Task: estimate the PBE0 result for rhombohedral Ti3HfY4O14 [R-3m].
Answer: calculated direct band gap 5.329 eV

Q: What does vdW-DF-C09 give for rhombohedral WTa2B6 [R-3m]?
A: The calculated band-gap energy is 0.00 eV.

Q: What does hybrid DFT (HSE06) give for trigonal Ir3Si2 [P-3m1] (biaxially strained by +2% in the (0001) plane)?
A: The calculated band-gap energy is 0.00 eV.

Q: What does hybrid DFT (HSE06) give for tetragonal Na2SeCl2Br4 [I4/m]?
A: The electron band mass is 0.97 mₑ.

Q: What does EAM (force field) give for Ti3WCoAl5 [P4mm] (remark: doubtful: it relaxed to a cell whose proportions differ from the given one's by over 8%)?
A: The shear modulus (VRH average) is 29.98 GPa, the E_VRH is 80.69 GPa, the elastic constant C11 is 176.5 GPa, the elastic constant C12 is 53.31 GPa, the elastic constant C13 is 68.65 GPa and the elastic constant C33 is 89.15 GPa.

Q: What does DFT-PBEsol give for triclinic Ni4Pt7 [P-1] (biaxially strained by +1% in the (010) plane)?
A: The DOS within ~0.4 eV of EF is 1.492 states/eV per atom, the spin polarization near EF is -33.77 %, the highest spin magnetic moment among all atomic sites is 0.747 μ_B, the strain energy per atom is 2.841 meV atom⁻¹ and the half-trace of the in-plane stress tensor (compression negative) is 3.502 GPa.

Task: estimate the r²SCAN+rVV10 result for rhombohedral PbSnAs2 [R3m].
Answer: elastic constant C13 40.17 GPa, elastic constant C33 129.9 GPa, elastic constant C44 10.94 GPa and Voigt-Reuss-Hill Poisson ratio ν_VRH 0.362

Task: estimate the DFT-PBEsol result for tetragonal AuCdBa6 [I4/mmm].
Answer: frequency of the lowest Γ-point optical mode (negative values denote imaginary frequencies) 30.22 cm⁻¹

Q: What does DFT-PBEsol give for monoclinic Ag2MgSiTeSe3 [Cm] (Cm configuration, 50% heteroatomic pairs)?
A: The heat of formation is -0.33 eV/atom.

Task: estimate the DFT (r2SCAN) result for FeMo4CoAl6 [Amm2].
Answer: DOS within ~0.4 eV of EF 0.760 states/eV per atom

Q: What does DFT (LDA) give for hexagonal RuZrP (ε_biax = +1% in the (11-20) plane, all other strains zero) (remark: doubtful: the average over energy may be far from the value at the Fermi level itself, and can even change the other way)?
A: The DOS within ~0.2 eV of EF is 0.654 states/eV per atom.

Task: estimate the PET-OMat-S (machine-learned potential) result for AuNi2IO6 [R3].
Answer: frequency of the lowest Γ-point optical mode (negative values denote imaginary frequencies) 49.75 cm⁻¹

Q: What does DFT (LDA) give for tetragonal IrCu5 [P4/mmm]?
A: The DOS within ~0.2 eV of EF is 0.642 states/eV per atom.

Task: estimate the DFT (LDA) result for tetragonal AlInAuCuTe4 [I-4] (biaxially strained by +1.6% in the (110) plane).
Answer: strain energy per atom 4.304 meV atom⁻¹ and half-trace of the in-plane stress tensor (compression negative) 1.545 GPa

Task: estimate the r²SCAN+D3(BJ) result for hexagonal HfTe2 [P6_3/mmc].
Answer: mass density 7.726 g/cc, mean nearest-neighbour distance 2.900 Å, cell parameter a 3.900 Å, unit-cell parameter c 14.15 Å and average distance from the Hf site to its 6 nearest neighbors 2.900 Å

Q: What does PET-OMat-S (machine-learned potential) give for rhombohedral GaInLi2Y4 [R-3m]?
A: The elastic constant C44 is 24.76 GPa, the Voigt-Reuss-Hill Poisson ratio ν_VRH is 0.257, the aggregate compressional wave velocity VP is 4.259 km s⁻¹, the vt (polycrystal) is 2.435 km s⁻¹ and the Debye temperature from elastic constants is 276.6 K.